| formula | symmetry | theory | remark | result |
|---|---|---|---|---|
| BaCa3Se4 | Cmmm | r²SCAN+rVV10 | - | volume 28.4 Å³/atom |
| LaEuPo2 | P4/mmm | r²SCAN | doubtful | excess enthalpy over a mechanical mixture of Fm-3m EuPo and Fm-3m LaPo 10.08 meV per atom |
| Sr2Hf3S8 | C2/m | rSCAN | doubtful: it includes the strain energy of another functional's geometry | formation energy per atom -2.03 eV/atom |
| BaSn2 | P6_3/mmc | LDA | - | formation energy per atom -0.67 eV/atom |